Compound  Case  Method  Remark  Segregation energy relative to the same defect in bulk ZrO₂ (negative = favourable) [eV]
diffusion of V_O along the (100) twin interface in monoclinic-phase ZrO₂  charge state 0  PBEsol  the same calculation in r2SCAN missed its lab check; not relaxed in its magnetic state  0.04